one gallium atom on an unsupported 1H-phase WSe2 monolayer with one selenium vacancy on the upper side, where it lands from above by r2SCAN+rVV10 (remark: this method missed its lab check) => h above the central plane of the sheet 1.94 Å
one yttrium atom on an unsupported GaS monolayer with one sulfur vacancy on the upper side, where it lands from below by r2SCAN+rVV10 (remark: this method missed its lab check) => h above the central plane of the sheet -3.59 Å
one palladium atom on an unsupported InSe monolayer with one selenium vacancy on the upper side, where it lands from below by r2SCAN+rVV10 (remark: this method missed its lab check) => h above the central plane of the sheet -2.49 Å
one Al atom on free-standing monolayer h-BN with a 21.8° tilt boundary of pentagons and heptagons, with B-B bonds, where it lands from above by r2SCAN+rVV10 (remark: this method missed its lab check) => h above the central plane of the sheet 2.24 Å